Within r2SCAN+rVV10, CsRb3Np2S6 in #12 is found to have an electron DOS mass mde of 12 m₀, an effective density of states in the conduction band at 300 K of 1.1e+21 per cm³, a spacing of the two lowest conduction bands in the spin channel of the CBM of 0.09 eV, an effective mass of a hole (m*h) of 2.3 m₀, a mh* (DOS) of 2.2 m₀ and a Nv at 300 K of 8.2e+19 per cm³.